Within r²SCAN, the (110) surface of Li-Pt-Al compound LiPt2Al (Fm-3m, #225) (remark: on (110), with the saddle 0.11 eV below the gas) is found to have a barrier to splitting gaseous CO2 in r2SCAN of 0.00 eV.
antiperovskite Ni3InN (100) was studied in r²SCAN (remark: on the NiIn side of (100), C nearest to Ni, O to In), where its barrier to splitting gaseous CO2 in r2SCAN equals 0.56 eV.